First-principles data

PBE0-D3(BJ)/SMD//B3LYP-D4 with no outer waters predicts that the aqueous conversion of [Ta(C5H7O2)(OH)4] (octahedral, singlet, ligand bound by 2 carbonyl O) to [TaO(C5H7O2)(OH)2] (square pyramidal, singlet, ligand bound by 2 carbonyl O) (balanced by liquid water; ligand, in any protonation state: acetylacetonate) (remark: not checked against measurements) has a standard Gibbs energy change at 25 °C of 17.5 kJ mol⁻¹.

PBE0-D3(BJ)/SMD//B3LYP-D4 with no outer waters predicts that the aqueous conversion of [GaCl5]²⁻ (trigonal bipyramidal, singlet) to [GaCl5(H2O)]²⁻ (octahedral, singlet) (balanced by liquid water) (remark: not checked against measurements) has a standard Gibbs energy change at 25 °C of 28.6 kJ mol⁻¹.

r2SCAN-D4/SMD//B3LYP-D4 with no outer waters gives the aqueous conversion of [Ba(C5H7O2)(H2O)7]⁺ (distorted tricapped trigonal prismatic, singlet, ligand bound by 2 carbonyl O) to [Ba(C5H7O2)(H2O)5]⁺ (capped octahedral, singlet, ligand bound by 2 carbonyl O) (balanced by liquid water; ligand, in any protonation state: acetylacetonate) (remark: not checked against measurements) a standard Gibbs energy change at 25 °C of 1.7 kJ mol⁻¹.

ωB97M-V/SMD//B3LYP-D4 with no outer waters gives the aqueous conversion of [Zn(C7H5O2)(H2O)5]⁺ (octahedral, singlet, ligand bound by 1 carboxyl O) to [Zn(C7H5O2)(H2O)4]⁺ (octahedral, singlet, ligand bound by 2 carboxyl O) (balanced by liquid water; ligand, in any protonation state: benzoate) (remark: not checked against measurements) a standard Gibbs energy change at 25 °C of -2.8 kJ mol⁻¹.

PBE0-D3(BJ)/SMD//B3LYP-D4 with no outer waters gives the aqueous conversion of [Ta(C3H2O4)(C3H3O4)(OH)2(H2O)] (distorted octahedral, singlet, ligand bound by 3 carboxyl O, protonated at carboxyl O) to [Ta(C3H2O4)2(OH)(H2O)] (octahedral, singlet, ligand bound by 4 carboxyl O) (balanced by liquid water; ligand, in any protonation state: malonate) (remark: not checked against measurements) a standard Gibbs energy change at 25 °C of -4.0 kJ mol⁻¹.

ωB97M-V/SMD//B3LYP-D4 with no outer waters gives the aqueous conversion of [Fe(C2H4O7P2)(H2O)4]²⁻ (octahedral, quintet, ligand bound by 2 phosphoryl O, protonated at alcohol O) to [Fe(C2H5O7P2)(OH)(H2O)]²⁻ (tetrahedral, quintet, ligand bound by 2 phosphoryl O, protonated at alcohol O and phosphoryl O) (balanced by liquid water; ligand, in any protonation state: 1-hydroxyethane-1,1-diphosphonate) (remark: not checked against measurements) a standard Gibbs energy change at 25 °C of 5.5 kJ mol⁻¹.

LC-ωPBE-D3(BJ)/SMD//B3LYP-D4 with no outer waters gives the aqueous conversion of [Co(C2H7NO)(OH)(H2O)3]⁺ (octahedral, quartet, ligand bound by 1 alcohol OH and 1 amine N, protonated at coordinated alcohol O) to [Co(C2H7NO)(OH)(H2O)4]⁺ (octahedral, quartet, ligand bound by 1 amine N, protonated at alcohol O) (balanced by liquid water; ligand, in any protonation state: ethanolamine) (remark: not checked against measurements) a standard Gibbs energy change at 25 °C of 12.3 kJ mol⁻¹.

LC-ωPBE-D3(BJ)/SMD//B3LYP-D4 with no outer waters predicts that the aqueous conversion of [Ni(NH2O)(H2O)5]⁺ (octahedral, triplet, ligand bound by 1 amine N) to [Ni(NH2OH)(OH)(H2O)4]⁺ (octahedral, triplet, ligand bound by 1 O on N, protonated at amine N) (balanced by liquid water; ligand, in any protonation state: hydroxylamine) (remark: not checked against measurements) has a standard Gibbs energy change at 25 °C of -3.3 kJ mol⁻¹.

ωB97M-V/SMD//B3LYP-D4 with no outer waters gives the aqueous conversion of [Ce(SO4)2(OH)(H2O)3]⁻ (distorted dodecahedral, singlet, ligand bound by 4 sulfuryl O) to [Ce(SO4)2(OH)(H2O)4]⁻ (capped square antiprismatic, singlet, ligand bound by 4 sulfuryl O) (balanced by liquid water; ligand, in any protonation state: sulfate) (remark: not checked against measurements) a standard Gibbs energy change at 25 °C of 12.9 kJ mol⁻¹.

r2SCAN-D4/SMD//B3LYP-D4 with no outer waters gives the aqueous conversion of [Al(C3H2O4)(OH)(H2O)3] (octahedral, singlet, ligand bound by 2 carboxyl O) to [Al(C3H2O4)(OH)(H2O)2] (trigonal bipyramidal, singlet, ligand bound by 2 carboxyl O) (balanced by liquid water; ligand, in any protonation state: malonate) (remark: not checked against measurements) a standard Gibbs energy change at 25 °C of 9.0 kJ mol⁻¹.

r2SCAN-D4/SMD//B3LYP-D4 with no outer waters gives the aqueous conversion of [Hf(HO2)(OH)(H2O)5]²⁺ (distorted dodecahedral, singlet, ligand bound by 1 O and 1 OH, protonated at coordinated O) to [Hf(O2)(H2O)5]²⁺ (pentagonal bipyramidal, singlet, ligand bound by 2 O) (balanced by liquid water; ligand, in any protonation state: peroxide) (remark: not checked against measurements) a standard Gibbs energy change at 25 °C of 3.9 kJ mol⁻¹.

LC-ωPBE-D3(BJ)/SMD//B3LYP-D4 with no outer waters predicts that the aqueous conversion of [MoO2(H2PO4)(OH)(H2O)2] (distorted octahedral, singlet, ligand bound by 1 phosphoryl O, protonated at phosphoryl O ×2) to [MoO2(H2PO4)(OH)(H2O)] (trigonal bipyramidal, singlet, ligand bound by 1 phosphoryl O, protonated at phosphoryl O ×2) (balanced by liquid water; ligand, in any protonation state: phosphate) (remark: not checked against measurements) has a standard Gibbs energy change at 25 °C of -1.0 kJ mol⁻¹.

PBE0-D3(BJ)/SMD//B3LYP-D4 with no outer waters gives the aqueous conversion of [Bi(C6H5O7)(H2O)4] (distorted capped trigonal prismatic, singlet, ligand bound by 1 alcohol O and 2 carboxyl O, protonated at carboxyl O) to [Bi(C6H5O7)(H2O)2] (square pyramidal, singlet, ligand bound by 1 alcohol O and 2 carboxyl O, protonated at carboxyl O) (balanced by liquid water; ligand, in any protonation state: citrate) (remark: not checked against measurements) a standard Gibbs energy change at 25 °C of -7.3 kJ mol⁻¹.

ωB97M-V/SMD//B3LYP-D4 with no outer waters gives the aqueous conversion of [Hg(C2H7NO)(H2O)3]²⁺ (roughly trigonal bipyramidal, singlet, ligand bound by 1 alcohol OH and 1 amine N, protonated at coordinated alcohol O) to [Hg(C2H7NO)(H2O)2]²⁺ (seesaw, singlet, ligand bound by 1 alcohol OH and 1 amine N, protonated at coordinated alcohol O) (balanced by liquid water; ligand, in any protonation state: ethanolamine) (remark: not checked against measurements) a standard Gibbs energy change at 25 °C of 0.6 kJ mol⁻¹.

r2SCAN-D4/SMD//B3LYP-D4 with no outer waters gives the aqueous conversion of [CeF(OH)(H2O)6]²⁺ (square antiprismatic, singlet) to [CeF(OH)(H2O)7]²⁺ (tricapped trigonal prismatic, singlet) (balanced by liquid water) (remark: not checked against measurements) a standard Gibbs energy change at 25 °C of 11.7 kJ mol⁻¹.

PBE0-D3(BJ)/SMD//B3LYP-D4 with no outer waters predicts that the aqueous conversion of [BF2(OH)(H2O)] (tetrahedral, singlet) to [BF2(OH)] (trigonal planar, singlet) (balanced with H2O(l)) (remark: not checked against measurements) has a standard Gibbs energy change at 25 °C of 5.7 kJ mol⁻¹.

LC-ωPBE-D3(BJ)/SMD//B3LYP-D4 with no outer waters predicts that the aqueous conversion of [CrCl2(OH)3(H2O)]²⁻ (octahedral, quartet) to [CrCl2(OH)3]²⁻ (square pyramidal, quartet) (balanced with H2O(l)) (remark: not checked against measurements) has a standard Gibbs energy change at 25 °C of 10.3 kJ mol⁻¹.

ωB97M-V/SMD//B3LYP-D4 with 12 explicit outer waters and a learned potential's vibrations predicts that the aqueous conversion of [Al(C6H13NO4)(OH)(H2O)4]²⁺ (octahedral, singlet, ligand bound by 1 carboxyl O, protonated at alcohol O ×2 and amine N) to [Al(C6H12NO4)(H2O)2]²⁺ (octahedral, singlet, ligand bound by 2 alcohol OH, 1 amine N and 1 carboxyl O, protonated at coordinated alcohol O ×2) (balanced by liquid water; ligand, in any protonation state: bicinate) (remark: not checked against measurements; unsure by about 10 kJ/mol) has a standard Gibbs energy change at 25 °C of 10.0 kJ mol⁻¹.

LC-ωPBE-D3(BJ)/SMD//B3LYP-D4 with no outer waters predicts that the aqueous conversion of [Ti(C4H3O5)(OH)(H2O)2] (distorted octahedral, singlet, ligand bound by 1 alcohol O and 2 carboxyl O) to [Ti(C4H4O5)(OH)2(H2O)] (trigonal bipyramidal, singlet, ligand bound by 1 alcohol O and 1 carboxyl O, protonated at carboxyl O) (balanced by liquid water; ligand, in any protonation state: L-malate) (remark: not checked against measurements) has a standard Gibbs energy change at 25 °C of 11.8 kJ mol⁻¹.

r2SCAN-D4/SMD//B3LYP-D4 with no outer waters gives the aqueous conversion of [In(C7H5O2)(H2O)5]²⁺ (octahedral, singlet, ligand bound by 1 carboxyl O) to [In(C7H5O2)(H2O)4]²⁺ (octahedral, singlet, ligand bound by 2 carboxyl O) (balanced by liquid water; ligand, in any protonation state: benzoate) (remark: not checked against measurements) a standard Gibbs energy change at 25 °C of 15.3 kJ mol⁻¹.

PBE0-D3(BJ)/SMD//B3LYP-D4 with no outer waters predicts that the aqueous conversion of [Mn(NH2OH)(OH)(H2O)4]⁺ (octahedral, sextet, ligand bound by 1 amine N, protonated at O on N) to [Mn(NH2O)(H2O)4]⁺ (trigonal bipyramidal, sextet, ligand bound by 1 O on N) (balanced by liquid water; ligand, in any protonation state: hydroxylamine) (remark: not checked against measurements) has a standard Gibbs energy change at 25 °C of 22.6 kJ mol⁻¹.

ωB97M-V/SMD//B3LYP-D4 with no outer waters predicts that the aqueous conversion of [Ba(C2H4O7P2)(H2O)6]²⁻ (distorted capped square antiprismatic, singlet, ligand bound by 3 phosphoryl O, protonated at alcohol O) to [Ba(C2H4O7P2)(H2O)5]²⁻ (dodecahedral, singlet, ligand bound by 3 phosphoryl O, protonated at alcohol O) (balanced by liquid water; ligand, in any protonation state: 1-hydroxyethane-1,1-diphosphonate) (remark: not checked against measurements) has a standard Gibbs energy change at 25 °C of 11.1 kJ mol⁻¹.

r2SCAN-D4/SMD//B3LYP-D4 with no outer waters gives the aqueous conversion of [Hg(H2O)6]²⁺ (octahedral, singlet) to [Hg(H2O)5]²⁺ (trigonal bipyramidal, singlet) (balanced by liquid water) (remark: not checked against measurements) a standard Gibbs energy change at 25 °C of 10.8 kJ mol⁻¹.

LC-ωPBE-D3(BJ)/SMD//B3LYP-D4 with no outer waters predicts that the aqueous conversion of [MnCl4(H2O)2]⁻ (octahedral, quintet) to [MnCl4(H2O)]⁻ (square pyramidal, quintet) (balanced with H2O(l)) (remark: not checked against measurements) has a standard Gibbs energy change at 25 °C of -6.1 kJ mol⁻¹.

r2SCAN-D4/SMD//B3LYP-D4 with no outer waters gives the aqueous conversion of [Zr(CH4N2O)(OH)4(H2O)] (distorted octahedral, singlet, ligand bound by 1 carbonyl O) to [Zr(CH4N2O)(OH)4] (trigonal bipyramidal, singlet, ligand bound by 1 carbonyl O) (balanced by liquid water; ligand, in any protonation state: urea) (remark: not checked against measurements) a standard Gibbs energy change at 25 °C of 10.9 kJ mol⁻¹.

ωB97M-V/SMD//B3LYP-D4 with no outer waters gives the aqueous conversion of [Si(C2H3O2)(OH)4]⁻ (trigonal bipyramidal, singlet, ligand bound by 1 carboxyl O) to [SiO(C2H3O2)(OH)2]⁻ (tetrahedral, singlet, ligand bound by 1 carboxyl O) (balanced by liquid water; ligand, in any protonation state: acetate) (remark: not checked against measurements) a standard Gibbs energy change at 25 °C of 12.7 kJ mol⁻¹.

PBE0-D3(BJ)/SMD//B3LYP-D4 with no outer waters gives the aqueous conversion of [Co(C4H13N3)(H2O)3]²⁺ (octahedral, quartet, ligand bound by 3 amine N) to [Co(C4H13N3)(H2O)3]²⁺ (octahedral, doublet, ligand bound by 3 amine N) (ligand, in any protonation state: diethylenetriamine) (remark: not checked against measurements) a standard Gibbs energy change at 25 °C of 38.7 kJ mol⁻¹.

PBE0-D3(BJ)/SMD//B3LYP-D4 with no outer waters predicts that the aqueous conversion of [Hf(OH)5(H2O)]⁻ (octahedral, singlet) to [Hf(OH)5(H2O)2]⁻ (pentagonal bipyramidal, singlet) (balanced by liquid water) (remark: not checked against measurements) has a standard Gibbs energy change at 25 °C of 36.3 kJ mol⁻¹.

ωB97M-V/SMD//B3LYP-D4 with no outer waters predicts that the aqueous conversion of [Cu(C2H5O7P2)(H2O)4]⁻ (distorted square pyramidal, doublet, ligand bound by 1 phosphoryl O, protonated at alcohol O and phosphoryl O) to [Cu(C2H5O7P2)(H2O)3]⁻ (trigonal bipyramidal, doublet, ligand bound by 2 phosphoryl O, protonated at alcohol O and phosphoryl O) (balanced by liquid water; ligand, in any protonation state: 1-hydroxyethane-1,1-diphosphonate) (remark: not checked against measurements) has a standard Gibbs energy change at 25 °C of -14.1 kJ mol⁻¹.

r2SCAN-D4/SMD//B3LYP-D4 with no outer waters gives the aqueous conversion of [Ni(C3H5NO2S)(H2O)3] (octahedral, triplet, ligand bound by 1 amine N, 1 carboxyl O and 1 thiol S) to [Ni(C3H5NO2S)(H2O)4] (octahedral, triplet, ligand bound by 1 amine N and 1 thiol S) (balanced by liquid water; ligand, in any protonation state: L-cysteinate) (remark: not checked against measurements) a standard Gibbs energy change at 25 °C of 14.1 kJ mol⁻¹.

ωB97M-V/SMD//B3LYP-D4 with no outer waters gives the aqueous conversion of [WO2(O2)(OH)]⁻ (roughly trigonal bipyramidal, singlet, ligand bound by 2 O) to [WO(O2)(OH)3]⁻ (pentagonal pyramidal, singlet, ligand bound by 2 O) (balanced by liquid water; ligand, in any protonation state: peroxide) (remark: not checked against measurements) a standard Gibbs energy change at 25 °C of 28.4 kJ mol⁻¹.

PBE0-D3(BJ)/SMD//B3LYP-D4 with no outer waters predicts that the aqueous conversion of [CuI(H2O)3] (distorted tetrahedral, singlet) to [CuI(H2O)] (linear, singlet) (balanced with H2O(l)) (remark: not checked against measurements) has a standard Gibbs energy change at 25 °C of -12.6 kJ mol⁻¹.